compound; space group; case; theory; remark; result
P(NMe2)3 adsorbed on hydroxylated α-Al2O3(0001), with 15.3 bridging OH per nm²; -; molecular adsorption, coverage 0.73 nm⁻²; ωB97M-V//r2SCAN+rVV10; not checked against measurements; adsorption energy E_ads (negative = exothermic) -0.86 eV
bare Cu(111) surface; -; "reaction AlMe3 → AlMe2* + Me* (AlMe3 = trimethylaluminium) at a full inhibitor layer of acetic acid (bound by AcOH → C2H3O2* + ½ H2; 6.7 per nm²), supercell area of 1.48 nm²"; r2SCAN+rVV10; "not checked against measurements; the inhibitors move aside, over an unknown barrier"; ΔE, separated reactants → adsorbed products -1.71 eV
the gas-phase dissociation Ru(PhEt)(chd) → Ru(chd) + PhEt; -; PhEt: ethylbenzene, chd: 1,3-cyclohexadiene; B2GP-PLYP-D3(BJ)//ωB97X-D3(BJ); not checked against measurements; ΔE_diss(0 K) 3.63 eV
non-crystalline Ga-Zn oxide of metal composition Ga:Zn = 2:1; -; random atom, pristine structure; HSE06 ΔSCF on r2SCAN geometries; "not checked against measurements; a learned potential made the glass"; "O 1s core-level binding energy shift relative to the O average in the defect-free film (maximum over 16 sites) 0.58 eV; 1σ spread of the O 1s core-level binding-energy shift over 16 sites 0.42 eV; average O 1s binding energy of the 8 sites bonded to 2 Ga and 1 Zn minus the average for O in the defect-free film -0.15 eV; average O 1s binding energy of the 3 sites bonded to 1 Ga and 2 Zn minus the average for O in the defect-free film -0.48 eV; Zn 2p XPS binding-energy shift from the element's mean in the defect-free film (4-site average) -0.05 eV; ΔBE(Zn 2p) relative to the Zn mean in the defect-free film (min of 4 sites) -0.15 eV"
amorphous indium gallium zinc oxide with an atomic ratio of In:Ga:Zn = 1:3:2; -; Ga atom (bonded to 4 O at 1.81 to 1.91 Å) (the lower in coupling of 2 such), no defects, quench #5; HSE06 on r2SCAN geometries; "such values missed their lab check; a learned potential made the glass"; NQCC C_Q for Ga-71 -21.7 MHz
pristine Ru(0001); -; ordered monolayer of the sulfonic acid C12H26O3S (R-SO3H → RSO3* + ½ H2, R = dodecyl), areal density 4.54 nm⁻², 2-molecule supercell; r2SCAN+rVV10 on rev-vdW-DF2 geometries; "this kind of calculation missed its lab check; such changes were mostly too negative"; work function change upon coating -3.03 eV
α-silicon nitride; P31c; Pd substituting for Si, at the 6c position, 4 × N at ⟨d⟩ = 1.74 Å; r2SCAN with HSE06 band edges; "less sure for a partly filled d or f shell; an unsure finite-size correction; a charge may not be stable; the host's gap may be too narrow"; "ε(2-/3-) − Ev 4.54 eV; Ec − ε(2-/3-) 1.59 eV; ε(3-/4-) − Ev 4.70 eV; Ec − ε(3-/4-) 1.43 eV"
reaction Sc(SH)₃(g) + e⁻ → Sc(SH)₂⁺(g) + SH⁻(g) + e⁻; -; -; ωB97M-V//ωB97X-D3(BJ); not checked against measurements; thermochemical threshold at 0 K 8.37 eV
bond-breaking step MoO₂* → MoO* + O* on oxygen-precovered molybdenum (110), 10.7 O nm⁻²; -; A = 1.12 nm²; harmonic transition-state theory on r2SCAN+rVV10//rev-vdW-DF2; "the same calculation in rev-vdW-DF2 missed its lab check on clean surfaces' barriers; the layer rearranges into a higher form than its reference, and a lower one may exist; the layer has a lower arrangement that the search missed; the barrier may be too high, as the path starts above the reactants' lowest state; the saddle has no imaginary mode on a rigid slab; the barrier may be too low, as DFT didn't follow the whole path"; "log10 of the forward rate coefficient in s⁻¹ at 200 °C 3.3; log10 of the forward rate coefficient in s⁻¹ at 300 °C 4.8; log10 of the forward rate coefficient in s⁻¹ at 400 °C 5.8"
monoclinic hafnia; -; N at an interstitial site adjacent to H at an interstitial site, q = 0; r2SCAN meta-GGA; -; "Bader charge on a single O atom at 2.6 Å from the defect centre -1.35 e; Bader charge on a single Hf atom at 2.7 Å from the defect centre 2.64 e; average Bader charge of 2 O atoms 2.8 Å from the defect center -1.33 e; average Bader charge of 2 Hf atoms 2.9 Å from the defect center 2.65 e; Bader charge on a single O atom at 2.9 Å from the defect centre -1.29 e; Bader charge on a single Hf atom at 3.0 Å from the defect centre 2.63 e"
the gas-phase reaction AlF3 → AlF2 + F; -; -; r2SCAN+rVV10//PBE0-D3(BJ); not checked against measurements; ΔH_rxn at 298 K 634.1 kJ mol⁻¹
gaseous Ir(CO)(PH3)⁺; -; singlet, cation of: carbonyl(phosphine)iridium; B2GP-PLYP-D3(BJ)//ωB97X-D3(BJ); -; ΔE_elec(triplet − singlet) 0.59 eV
α-quartz silicon dioxide; -; missing O atom adjacent to C substituting for Si, charge +1, spin 1/2, about C1 symmetry, nucleus: C with 3 O at 1.27 to 1.28 Å, part of the defect, 3.67 Å from the atom with the most spin; PBEsol on HSE06 geometries; this charge is never the stable one; "isotropic ¹³C hyperfine coupling constant -0.63 MHz; ¹³C anisotropic hyperfine parameter b (A∥ = a + 2b) 0.67 MHz; local spin population from Voronoi analysis 0.024 electrons"
Ni/NiAl(110) (single adatom, bare surface); -; -; r2SCAN+rVV10; -; "nearest Ni neighbor distance in the transition-state geometry of the most favorable hop 2.20 Å; adatom height at the transition state of the easiest hop, relative to the clean surface's outermost atom 1.63 Å; Bader partial charge at the lowest-barrier hop's transition state -0.46 e; Hirshfeld spin moment (absolute value) of the diffusing adatom at the top of the lowest hopping barrier 0.84 μB"
wurtzite aluminum nitride; -; Si substituting for N, μ_tot(q = +5) = 0 μB, μ_tot(q = +4) = 1 μB, q = +4 in a metastable atomic configuration; HISS; "the same atoms are lower as another defect; it has rearranged away from the named sites; one charge is never the lowest (negative U); an unsure charge correction; this method missed its lab check"; "ε(5+/4+) − Ev 2.52 eV; Ec − ε(5+/4+) 4.10 eV"
gaseous Ni(CNMe); -; name: (methyl isocyanide)nickel; binary-encounter-Bethe (BEB) theory on Hartree-Fock orbitals with an ωB97M-V threshold; "not checked against measurements; its ionization threshold is unsure; Hartree-Fock's electronic state may differ from DFT's"; "50 eV total electron ionisation (EI) cross-section 8.03 Å²; 70 eV total electron ionisation (EI) cross-section 8.84 Å²; 100 eV total electron ionisation (EI) cross-section 9.03 Å²; 200 eV total electron ionisation (EI) cross-section 7.92 Å²; 500 eV total electron ionisation (EI) cross-section 5.18 Å²; 1000 eV total electron ionisation (EI) cross-section 3.30 Å²"
wurtzite GaN; P63mc; Sc on Ga's site next to a vacancy of N, net spin 0 μB at charge +3 and 1 μB at charge +2, in a metastable form at charge +3; HSE06 hybrid DFT; the pair isn't bound at some charges; "ε(3+/2+) − Ev 0.17 eV; Ec − ε(3+/2+) 3.05 eV"
an isolated pair of neutral V and La atoms; -; lowest electronic state found, relative to the separate atoms; scalar-relativistic r2SCAN; "not checked against measurements; r2SCAN's free V atom has a configuration that isn't the lowest in CCSD(T); r2SCAN's free La atom has a configuration that isn't the lowest in CCSD(T)"; "two-body interaction energy at 1.6 Å separation 6.939 eV; two-body interaction energy at 1.8 Å separation 0.654 eV; two-body interaction energy at 2 Å separation -1.421 eV; two-body interaction energy at 2.2 Å separation -1.963 eV"
Si–Ge bond cleavage in Si(GeH₃)₂(OH)-GeH₃ (a cluster model of SiGe) by HF₂⁻ in aqueous solution; -; microsolvated by 3 extra waters, 1 mol/L etchant, associative route; ωB97M-V/SMD//B3LYP-D4; "this method missed its lab check; ωB97M-V's barriers for Ge and SiGe are far above those from measured etch rates"; "gas-phase electronic contribution to the activation free energy at 25 °C -34.8 kJ mol⁻¹; continuum solvation contribution to the Gibbs energy of activation at 25 °C 55.3 kJ mol⁻¹; ΔZPE‡ at 25 °C -6.3 kJ mol⁻¹; thermal contribution to the activation enthalpy (excluding zero-point energy) at 25 °C 0.3 kJ mol⁻¹; -TΔS term in the Gibbs free energy barrier at 25 °C 51.4 kJ mol⁻¹"
Ni at the Rh(111)/β-Si₃N₄(0001) coincidence interface; -; A = 1.56 nm² per solute, coincidence lattice of 25:3 surface meshes, azimuthal rotation 30°, Si₃N₄ strained by 2% and 2%; RPBE; "not checked against measurements; an idealized interface, with no sites tried inside the Si3N4"; minimum segregation energy over all sites, relative to a substitutional site in bulk Rh (negative if bound) -0.30 eV
amorphous indium gallium zinc oxide with an atomic ratio of In:Ga:Zn = 4:2:3; -; "O atom (bonded to 2 In and 1 Ga; 2.91 Å from the defect) at an O vacancy holding two H (charge +2; as one H on metal and a hydroxyl; the missing O was bonded to 3 In; nearest metals In at 2.0 Å, In at 2.2 Å, In at 2.2 Å, Ga at 3.0 Å and Zn at 3.1 Å)"; r2SCAN meta-GGA; "such values missed their lab check; a learned potential made the glass"; "C_Q(¹⁷O) 4.51 MHz; EFG asymmetry parameter η 0.62"
aqueous-phase reaction of H2O with SiH₂(OH)-SiH(SiH₃)₂ (Si cluster model) that breaks the Si-Si bond; -; direct pathway with no adduct intermediate, in pure water, 3 extra water molecules treated explicitly; DLPNO-CCSD(T)/CBS//B3LYP-D4 plus ωB97M-V/SMD solvation; this method missed its lab check; "free energy of the pre-reaction complex with respect to the isolated reactants at 25 °C 16.2 kJ mol⁻¹; free-energy barrier from the infinitely separated reactants to the first TS at 25 °C (Si–O bond formation, Si–Si bond rupture and H transfer) 95.1 kJ mol⁻¹; G(intermediate) − G(separated reactants) at 25 °C (bond broken, new group on the center) 70.8 kJ mol⁻¹; G(TS2) − G(separated reactants) for H transfer at 25 °C 70.9 kJ mol⁻¹; G(product complex) − G(separated reactants) at 25 °C -74.6 kJ mol⁻¹"
HfO₂ (polar orthorhombic Pca2₁) doped with Nd on 12.5% of the cation sublattice and charge-balanced by vacancies on 3.12% of O sites; -; no applied stress, one SQS realization with cell contents Hf₂₈Nd₄O₆₂; DFT (PBEsol); the polar phase is strongly distorted; "average clamped static dielectric constant 25.6; εa at fixed strain (static, long axis) 21.8; static dielectric tensor component ε22 at constant strain 27.5; static dielectric tensor component ε33 at fixed strain, with 3 along the polar axis c 27.7"
aqueous half-reaction [Co(OH)(H2O)5]²⁺ + H⁺ + e⁻ ⇌ [Co(H2O)6]²⁺; -; -; ωB97M-V/C-PCM//B3LYP-D4 with no outer waters; the same calculation in ωB97M-V/SMD missed its lab check; standard reduction potential vs. SHE 2.68 V